First-principles data

According to DFT-r2SCAN, CaLaMgTaO6 [Pc] has a G of 83.8 GPa, a modulus of elasticity of 213 GPa, a Poisson's ratio σ of 0.27, a ρ of 6.47 g/cc, a bulk modulus of 153 GPa and a universal anisotropic index of 0.08. According to DFT-r2SCAN, Ca2ScPt2 [C2/c] has a G of 20.8 GPa, a modulus of elasticity of 56.4 GPa, a Poisson's ratio σ of 0.36, a ρ of 7.09 g/cc, a bulk modulus of 61.4 GPa and a universal anisotropic index of 1.5. According to r2SCAN+rVV10, HgCd4Te5 [R3m] has a G of 13.5 GPa, a modulus of elasticity of 36.7 GPa, a Poisson's ratio σ of 0.36, a ρ of 6.18 g/cc, a bulk modulus of 42.8 GPa and a universal anisotropic index of 1.1. According to DFT-r2SCAN, HfAsSe [Immm] has a G of 72.6 GPa, a modulus of elasticity of 177 GPa, a Poisson's ratio σ of 0.22, a ρ of 9.12 g/cc, a bulk modulus of 103 GPa and a universal anisotropic index of 0.35. At the DFT-r2SCAN level, Sc3TiFe8 [R3m] shows a G of 79.3 GPa, a modulus of elasticity of 199 GPa, a Poisson's ratio σ of 0.26, a ρ of 6.11 g/cc, a bulk modulus of 136 GPa and a universal anisotropic index of 0.10. According to DFT-r2SCAN, YRuIrGa2 [I-4m2] has a G of 38.5 GPa, a modulus of elasticity of 106 GPa, a Poisson's ratio σ of 0.37, a ρ of 9.72 g/cc, a bulk modulus of 137 GPa and a universal anisotropic index of 1.4. At the DFT-r2SCAN level, BaAgO2 [P4/mmm] shows a G of 50.6 GPa, a modulus of elasticity of 129 GPa, a Poisson's ratio σ of 0.28, a ρ of 6.87 g/cc, a bulk modulus of 90.2 GPa and a universal anisotropic index of 0.71. According to DFT-r2SCAN, HfZr5C4 [C2/m] has a G of 105 GPa, a modulus of elasticity of 259 GPa, a Poisson's ratio σ of 0.24, a ρ of 7.30 g/cc, a bulk modulus of 164 GPa and a universal anisotropic index of 0.19. According to DFT-r2SCAN, Ca2Ni3B6 [Cmmm] has a G of 126 GPa, a modulus of elasticity of 301 GPa, a Poisson's ratio σ of 0.20, a ρ of 4.63 g/cc, a bulk modulus of 166 GPa and a universal anisotropic index of 0.16. According to DFT-r2SCAN, CeCo9Si4 [I4/mcm] has a G of 68.4 GPa, a modulus of elasticity of 184 GPa, a Poisson's ratio σ of 0.34, a ρ of 7.60 g/cc, a bulk modulus of 194 GPa and a universal anisotropic index of 1.1. At the DFT-r2SCAN level, Y5PS4 [I4/m] shows a G of 54.3 GPa, a modulus of elasticity of 137 GPa, a Poisson's ratio σ of 0.26, a ρ of 4.67 g/cc, a bulk modulus of 96.7 GPa and a universal anisotropic index of 1.4. According to DFT-r2SCAN, Ba4CaCu2O6(CO3) [Amm2] (remark: Its Cu is formally divalent, but has no moment here. Opposed spins weren't tried, and may lie lower and have a far wider gap, so this state and its values may be false) has a G of 35.5 GPa, a modulus of elasticity of 93.1 GPa, a Poisson's ratio σ of 0.31, a ρ of 5.33 g/cc, a bulk modulus of 81.5 GPa and a universal anisotropic index of 1.7.